First-principles data

crystal, symmetry, case, functional, remark, result
orthorhombic TiCo5, Cmmm, constrained to the TiIr5 lattice, r2SCAN, doubtful; without LO-TO splitting, highest Γ-point phonon frequency 199 cm^-1
InGaAlN3, Cmc21, -, r2SCAN, -, average volume per atom 12.3 Å³/atom
PtAg, P-6m2, -, LDA, -, density of states within about 0.2 eV of the Fermi energy 0.393 states/eV per atom; Fermi velocity averaged over the Fermi surface 8.773 10⁵ m/s
cubic Mg6ZrO8, Fm-3m, -, PBEsol, -, isotropic Poisson ratio (VRH) 0.215; longitudinal acoustic velocity (polycrystalline average) 8.163 km/s; transverse elastic wave velocity in the polycrystal 4.917 km/s; Debye temperature ΘD from the average sound velocity 739.2 K
tetragonal ordered Ga0.4Al0.6As, I-4m2, -, r2SCAN, -, ΔEf -0.56 eV atom⁻¹
cubic MnZrF6, Fm-3m, "ε_biax = +1% in the (001) plane, all other strains zero", PBE0, -, frequency of the lowest Γ-point optical mode (negative values denote imaginary frequencies) 49.79 cm^-1
monoclinic Bi3GaP4, Pm, constrained to the In3GaP4 lattice, LDA, -, calculated bandgap energy 0.00 eV
Mo6PtIr, Pm-3, -, PET-OMAD-S (machine-learned potential), -, average volume per atom 15.1 Å³/atom
orthorhombic SrLaCu4Si4, Cmmm, -, LDA, -, density of states within about 0.4 eV of the Fermi energy 0.325 states/eV per atom; isotropic shear modulus μ (Hill approximation) 69.24 GPa; Hill-averaged Young's modulus 173.0 GPa; highest Γ-point phonon frequency of the simulation cell 373.2 cm^-1; isotropic Poisson ratio (VRH) 0.249; longitudinal acoustic velocity (polycrystalline average) 5.845 km/s
Ca2ScTaO6, Fm-3m, -, PBEsol, -, electron effective mass m* 0.53 m_e
ScBiSe3, P21/m, -, PET-OMAD-S (machine-learned potential), -, ΔEf -1.02 eV atom⁻¹
trigonal MgZn3Se2Te2, P3m1, -, vdW-DF-cx, -, frequency of the lowest Γ-point optical mode (negative values denote imaginary frequencies) 31.33 cm^-1